Computed values

Crystal & Space group & Method & Lowest antisite pair formation energy [eV] \\
\hline
Sc4NiCu & F-43m & r2SCAN meta-GGA & 0.14 \\